Calculated properties

crystal, case, functional, remark, result
N-terminated rock-salt TaN(111) / CsCl-type RuAl(110) junction, "stack order bottom → top, 12:8 coincidence-lattice match, strained by at most 2.2%, twist angle 8° between consecutive crystals' close-packed rows", PBEsol, the same calculation in r2SCAN missed its lab check; an idealized interface; a layer is distorted or partly rebuilt; this functional has a lower form; counted to the lower form of the bare face, work of adhesion of RuAl on TaN 1.62 J m-2
the fcc Ag(111) / bcc W(110) junction, "listed from the bottom up, matched at 14:15 surface cells, strained by up to 1.6%, close-packed rows parallel", RPBE, the same calculation in r2SCAN missed its lab check; an idealized interface, Wad of the Ag/W interface with Ag below 2.06 J m-2